Compound & Space group & Theory & Remark & Result & experimental value \\
\hline
KPbNbTcO6 & F-43m & HSE06+D3 & - & magnetisation μ$_{0M}$ 0.00 T & - \\
sodium europium double molybdate & I$\bar{4}$m2, #119 & DFT (r2SCAN) & - & magnetisation μ$_{0M}$ 0.00 T; FM stabilisation energy against the most favourable competing order -3 meV per magnetic atom & - \\
VBr3 & Fddd & r²SCAN+U+rVV10 & - & magnetisation μ$_{0M}$ 0.00 T & - \\
CoVO$_3$ & P$\bar{1}$, #2 & DFT (r2SCAN) & - & magnetisation μ$_{0M}$ 0.00 T; FM stabilisation energy against the most favourable competing order -15 meV per magnetic atom & - \\
Cr2OsO6 & P42/mnm & r²SCAN+U & - & magnetisation μ$_{0M}$ 0.00 T; FM stabilisation energy against the most favourable competing order -19.1 meV per magnetic atom & - \\
Li3Sc3Nb2C4 & R-3m & DFT (r2SCAN) & - & magnetisation μ$_{0M}$ 0.04 T; magnitude of the spin polarisation P at the Fermi energy 5 % & - \\
diiron trioxide & P3m1, #156 & r²SCAN+U & - & magnetisation μ$_{0M}$ 0.00 T; FM stabilisation energy against the most favourable competing order -202 meV per magnetic atom & Fe2O3 (maghemite (γ)): saturation magnetisation 0.528 T \\
Li$_4$NiFe$_3$O$_8$ & C2/m, #12 & DFT (r2SCAN) & the magnetic order is undecided & magnetisation μ$_{0M}$ 0.49 T; FM stabilisation energy against the most favourable competing order -15 meV per magnetic atom & - \\
Na2WTcO6 & P21/m & DFT (r2SCAN) & - & magnetisation μ$_{0M}$ 0.00 T & - \\
nickelous sulfate & Cmcm, #63 & r²SCAN+U & - & magnetisation μ$_{0M}$ 0.00 T; FM stabilisation energy against the most favourable competing order -10 meV per magnetic atom & - \\
Ba2NiIrO6 & Fm-3m & r²SCAN+U & - & magnetisation μ$_{0M}$ 0.00 T & - \\
Ba3FeN3 & P63/m & DFT (r2SCAN) & - & magnetisation μ$_{0M}$ 0.00 T; magnitude of the spin polarisation P at the Fermi energy 0.0 % & - \\